First-principles data

aqueous conversion of [Ti(C5H8NO2)(OH)3(H2O)] (distorted octahedral, singlet, ligand bound by 1 amine N and 1 carboxyl O) to [Ti(C5H8NO2)(OH)3] (trigonal bipyramidal, singlet, ligand bound by 1 amine N and 1 carboxyl O), balanced by liquid water; ligand, in any protonation state: L-prolinate | PBE0-D3(BJ)/SMD//B3LYP-D4 with no outer waters (remark: not checked against measurements) | standard free energy change ΔG° at 25 °C 5.3 kJ/mol
clean Ir(111), Cl atom (bonded to Mo, and to Ir of the surface; Cl-Mo 2.57 Å, Cl-surface Ir 2.39 Å; one of 2 alike) of intact adsorbed MoCl5, coverage 0.98 per nm² | PBEsol ΔSCF on r2SCAN+rVV10 geometries (remark: its lab check passed, but had no case like this; may be in another magnetic state) | binding energy Eb of the chlorine 2p3/2 level with respect to the Fermi energy after calibration to one experimental line 198.08 eV
B3 AlAs, W_Al, charge +1, 2 unpaired electrons, no free-carrier scattering, 1e20 defects/cm³ | PBEsol (partly with r2SCAN force constants) + T-matrix and Boltzmann transport (remark: the same calculation in r2SCAN missed its lab check on dopants that give free carriers; leaves out scattering by the defect's spin or reorientation) | κL (300 K, defect mass perturbation only) 27.4 W m-1 K-1
silicon-rich hydrogenated amorphous silicon nitride (SiN:H) with 13% H (modelled as Si52N56H16), reaction Si-N + H2O → Si-OH + H-N of one molecule with one Si-N bond, at one 1.81 Å bond picked for a low product, with the attacked Si bonded to 1 H, 2 N and 1 Si, and the leaving N to 3 Si at angles of 107° and 133° to the bond | PBE0-D3(BJ) on r2SCAN+rVV10 geometries (remark: the glass is a bond-switching model) | theoretical zone-center band gap of the bare supercell before adding the molecule 4.08 eV | theoretical supercell band gap at Γ with the unreacted molecule nearby 4.08 eV | theoretical E_LUMO − E_HOMO at Γ for the TS cell 4.15 eV | theoretical zone-centre energy gap of the cell at the product geometry 4.15 eV
monoclinic GaInO4Zn (P2/m, No. 10), Al_Ga–V_Zn, Ga and Zn ordered in rows, charge -1, spin 1/2, about C1 symmetry, nucleus: O with 1 Ga at 1.90 Å and 1 Zn at 1.99 Å, with the most spin | PBEsol on HSE06 geometries (remark: this charge is never the stable one) | ¹⁷O A_iso -20.2 MHz | ¹⁷O anisotropic HFCC A_aniso (A∥ = A_iso + 2A_aniso) -80.5 MHz | CQ(¹⁷O) -6.84 MHz | integrated spin magnetization in the atom's Voronoi volume 0.549 electrons
gaseous Si(OH)(OtBu)3, name: tris(tert-butoxy)(hydroxy)silane | PBE0-D3(BJ)//ωB97X-D3(BJ) (remark: not checked against measurements) | IP_vert 9.18 eV | adiabatic ionization energy 8.78 eV
Mn segregant at the O-terminated Cu(111)/SiO2(0001) coincidence interface (SiO2 as α-quartz), one solute atom per 0.66 nm², matched at 4:1 surface cells, rotated by 0°, SiO2 strained by 2.8% and 2.8% | RPBE (remark: the same calculation in r2SCAN missed its lab check; an idealized interface, with no sites tried inside the SiO2; the fracture surfaces are metastable; the conductor would break within itself first; the bare oxygen-rich face may have a lower form) | solute-induced change in the work of separation per solute atom in the Rice-Wang model, solute on the Cu side after fracture (negative = embrittling) 0.95 eV
F interstitial in 3:1:2 (In:Ga:Zn) amorphous In-Ga-Zn oxide, at a site where it rests at charge -1 as a fluoride ion, with F bonded to In at 2.17 Å, In at 2.26 Å, Fermi level at the conduction band minimum, against ½F2 | r2SCAN meta-GGA (remark: a learned potential made the glass; not checked against measurements; one site in one model) | formation energy at charge -1 -3.61 eV
CH3CH2OH adsorbate on ruthenium (0001) with ethylbenzene preadsorbed at an areal density of 1.3 nm⁻², 1.59 nm² cell, PhEt: ethylbenzene | r2SCAN+rVV10//rev-vdW-DF2 (remark: the same calculation in rev-vdW-DF2 missed its lab check on clean surfaces; the clean surface's cell may differ in width) | weakening of adsorption relative to the clean surface (positive if weaker) 0.16 eV
Ce-alloyed polar Pca2₁ Hf0.25Zr0.75O2 with Ce on 6.25% of cation sites, stress-free, one quasi-random Zr23Hf7Ce2O64 cell | DFT-LDA | lattice parameter a 5.223 Å | cell length b 5.034 Å | c 5.051 Å
V_ZnH_2 near the interface of amorphous Al2O3 on amorphous InGaZn4O7, 2.4 Å into the amorphous InGaZn4O7 from interface 1 | r2SCAN meta-GGA (remark: one site in one model; includes a wider rearrangement of the stack; not checked against measurements) | passivation reaction energy referenced to H2 molecules, with the Fermi level at mid-gap of amorphous InGaZn4O7 (negative = exothermic) -4.01 eV
a-InGaO (In:Ga = 3:1), O atom (bonded to 3 In and 1 Ga; 3.90 Å from the defect) at interstitial H (charge -1; as H on metal; nearest metals Ga at 1.5 Å, Ga at 3.0 Å, In at 3.0 Å, Ga at 3.1 Å and Ga at 3.2 Å) | LAK on r2SCAN geometries (remark: such values missed their lab check; a learned potential made the glass; usually not the lowest form at this charge) | ¹⁷O quadrupolar coupling constant C_Q 1.68 MHz